DFT results

crystal; system; method; remark; lowest resonance frequency of phonon scattering from scattering phase shifts, sharp and broad resonances alike [THz]
Ge-I; point defect B_i, q = -1; r2SCAN + T-matrix; "not checked against measurements; rough, as its electronic state depends on the k-points"; 1.6